{"formula": "anatase TiO2(001) with a terminal hydroxyl coverage of 4.7 OH/nm²", "case": "reaction OH* + EtOH → OEt* + H2O (surface group's replacement), 1.28 nm² cell", "xc": "r2SCAN+rVV10", "QTAIM (Bader) charge of the reacting Ti atom at the transition state [e]": 2.33, "QTAIM (Bader) charge of the reacting H atom at the transition state [e]": 0.64}